According to HSE06, ordered ScHf₀.₅Zr₁.₅N₃ (#12) has a theoretical E_gap of 0.00 eV.
At the HSE06 level, Fe₃GaN (#166) shows a theoretical E_gap of 0.00 eV.
At the HSE06 level, Fr2TlGaCl6 (Fm-3m) shows a theoretical E_gap of 3.29 eV.
At the HSE06 level, MgRu2Si (Cmcm) shows a theoretical E_gap of 0.00 eV.